With PBE0-D3(BJ), we obtain for the gas-phase reaction SiMe2Cl2 → SiMe2Cl + Cl a Si-Cl distance to the leaving ligand in the reactant of 2.060 Å, a total Wiberg-Mayer bond order to the leaving ligand of 0.88, a relaxed force constant of the bond that breaks of 267 N/m, a Bader charge on the leaving ligand in the reactant of -0.78 e and an electronic dissociation energy to unrelaxed fragments of 478 kJ/mol.

With PBE0-D3(BJ), we obtain for the gas-phase reaction SiCl2 → SiCl + Cl a Si-Cl distance to the leaving ligand in the reactant of 2.078 Å, a total Wiberg-Mayer bond order to the leaving ligand of 1.06, a relaxed force constant of the bond that breaks of 239 N/m, a Bader charge on the leaving ligand in the reactant of -0.75 e and an electronic dissociation energy to unrelaxed fragments of 435 kJ/mol.

With PBE0-D3(BJ), we obtain for the gas-phase reaction SiCl → Si + Cl a Si-Cl distance to the leaving ligand in the reactant of 2.068 Å, a total Wiberg-Mayer bond order to the leaving ligand of 1.19, a relaxed force constant of the bond that breaks of 258 N/m, a Bader charge on the leaving ligand in the reactant of -0.76 e and an electronic dissociation energy to unrelaxed fragments of 432 kJ/mol.

With PBE0-D3(BJ), we obtain for the gas-phase reaction SiCl3(OtBu) → SiCl2(OtBu) + Cl a Si-Cl distance to the leaving ligand in the reactant of 2.039 Å, a total Wiberg-Mayer bond order to the leaving ligand of 0.86, a relaxed force constant of the bond that breaks of 283 N/m, a Bader charge on the leaving ligand in the reactant of -0.76 e and an electronic dissociation energy to unrelaxed fragments of 466 kJ/mol.